{"compound": "amorphous HfO2 with 6.7×10¹⁴ OH/cm²", "system": "(cyclopentadienyl)tris(dimethylamido)hafnium adsorbed on a full inhibitor layer of 1,2,4-triazole (bound by triazole + OH* → C2H2N3* + H2O; 4.2 per nm²), less one molecule per cell,, 1.19 nm² cell", "method": "transition-state theory on ωB97M-V//r2SCAN+rVV10", "remark": "not checked against measurements; one patch of a glass that a learned potential made; with estimated vibrations", "activation energy of non-dissociative desorption at 250 °C (Arrhenius) [eV]": 0.98, "log10 of the first-order rate constant for molecular desorption in s⁻¹ at 150 °C": 7.4, "log10 of the first-order rate constant for molecular desorption in s⁻¹ at 250 °C": 9.6, "log10 of the first-order rate constant for molecular desorption in s⁻¹ at 350 °C": 11.1}